Simulation summary

At the ωB97X-D3(BJ) level, gaseous HfCp2Cl2 (name: dichlorobis(cyclopentadienyl)hafnium) shows a Cp-Hf-Cp angle of 129 degrees.